Simulation summary

Si_C near the 4H-SiC(1-100)/SiO2 interface, 1.9 Å into the 4H-SiC from interface 1, at a site bonded to 4 Si
functional: HISS
remark: one site in one model; the same calculation in HSE06 missed its lab check
ε(+1/0) − E_VBM, 4H-SiC: 0.43 eV